First-principles data

r²SCAN predicts that the (111) face of CsCl-type ZrIr (half a layer of Ir termination above Zr) has an E_surf of 1.69 J/m^2.